compound & symmetry & method & mean nearest-neighbour (NN) distance of zirconium for a coordination number of 14 [Å] \\
\hline
Au$_4$Ta$_2$Nb$_3$Zr & Amm2 & r²SCAN & 3.072 \\